DD-PBE0 gives a single H trapped at an O vacancy in amorphous In–Ti–O with an In:Ti cation ratio of 5:1 (remark: a learned potential made the glass; not checked against measurements) a site-to-site variation (standard deviation) of the reaction energy per H, vacancy (q = 0) filled from H2 gas to give the filled vacancy (q = +1), Fermi level at CBM of 0.43 eV and a site-to-site variation (standard deviation) of the reaction energy per H, vacancy (q = +2) filled from H2 gas to give the filled vacancy (q = +1), Fermi level at CBM of 0.56 eV. DD-PBE0 predicts that an O vacancy holding one H in amorphous In-Ga-Zn oxide (In:Ga:Zn = 4:1:1) (remark: a learned potential made the glass; not checked against measurements) has a site-to-site variation (standard deviation) of the reaction energy per H, vacancy (q = 0) filled from H2 gas to give the filled vacancy (q = +1), Fermi level at CBM of 0.19 eV.